β-Sn (+4.5% biaxial (001) strain at constant perpendicular cell length) was studied in GFN1-xTB (tight binding), where its min. optical phonon freq. at Γ (imag. as negative) equals -48.94 cm⁻¹.
Within DFT (PBE), zinc-blende BAs ((001) plane strained biaxially by +0.75%) is found to have a total energy per atom referenced to zero strain of 1.427 meV/atom and a mean biaxial stress (tension positive) of 2.155 GPa.
InAl2As3 [P3m1, #156] was studied in DFT (PBEsol), where its crystal density equals 4.428 g/cm³, its average nearest-neighbor distance equals 2.482 Å, its lattice parameter a equals 4.111 Å, its c lattice constant equals 10.08 Å and its average distance from the In site to its 4 nearest neighbors equals 2.590 Å.
L11 PtCu [R-3m] was studied in AM05, where its average volume per atom equals 13.3 Å³ per atom.